Computed values

| Formula | System | Method | Remark | log10(k/s⁻¹) from the adsorbed state at 250 °C |
|---|---|---|---|---|
| amorphous SiO2 with 4.1 OH per 100 Å² of surface | reaction O-H* + Ru(PhEt)(Et-chd) → O-Ru(PhEt)(Et-chd·H)* (Ru(PhEt)(Et-chd) = (1-ethyl-1,4-cyclohexadiene)(ethylbenzene)ruthenium) at a full inhibitor layer of acetic acid (bound by AcOH + OH* → C2H3O2* + H2O; 3.4 per nm²), 1.45 nm² supercell, gas pressure 10 Pa | transition-state theory on optB88-vdW//r²SCAN+rVV10 | not checked against measurements; a spectator ligand has slipped on or left its metal; an unconfirmed saddle; one patch of a glass that a learned potential made; the slab has a lower form; with estimated vibrations | -13.4 |